First-principles data

Within r2SCAN, trigonal BaAgGaF₆ (P312, no. 149) (remark: signs depend on the cell's orientation) is found to have a SHG coefficient d22 of 0.11 pm/V.